Computed values

According to r2SCAN+rVV10, La7OsCl12 [R-3] has a volume of 32.1 Å³/atom.

According to r²SCAN, Ca2Pt3Cu [R-3m] has a volume of 18.0 Å³/atom.